First-principles data

Task: estimate the r2SCAN on r2SCAN+rVV10 geometries result for Re-doped 2H-MoSe2 (P63/mmc, 12.5% of Mo sites substituted, 2.0×10²¹ cm⁻³) (ordered uncharged dopants in a bulk layered crystal, r2SCAN+rVV10-optimized lattice of the undoped material, spin-orbit effects ignored) (remark: not checked against measurements).
Answer: average energy of the resonant Re d level in the conduction band (VBM = 0) 1.21 eV, E_min − E_VBM for the Re d level in the conduction band 0.790 eV, upper edge of the Re d level in the conduction band relative to the VBM 1.39 eV, fractional occupation of the Re d level in the conduction band 22 % and degree of localisation on Re of the Re d level in the conduction band 31 %